Computed values

Task: estimate the r²SCAN+U result for monoclinic ZnGa2VO6 [C2/c].
Answer: mass per unit volume 5.12 g/cm3

Task: estimate the r²SCAN result for Mg4Rh2AgAu [R-3m] (remark: elastically unstable).
Answer: mass per unit volume 7.92 g/cm3

Task: estimate the r²SCAN result for tetragonal Ca2RhPt3As4 [P-4m2].
Answer: mass per unit volume 9.37 g/cm3

Task: estimate the r²SCAN+rVV10 result for orthorhombic C12H12NaO12Y [C2221].
Answer: mass per unit volume 2.01 g/cm3

Task: estimate the r²SCAN result for orthorhombic Ti3Nb3Sn2 [Pmm2].
Answer: mass per unit volume 7.44 g/cm3

Task: estimate the r²SCAN result for SrCa2ZnF8 [P2/m] (remark: elastically unstable).
Answer: mass per unit volume 3.98 g/cm3

Task: estimate the r²SCAN+rVV10 result for rhombohedral Ge3As2Se6 [R-3m].
Answer: mass per unit volume 5.67 g/cm3

Q: What does r²SCAN+U give for Ti3V5O16 [Cm]?
A: The mass per unit volume is 4.14 g/cm3.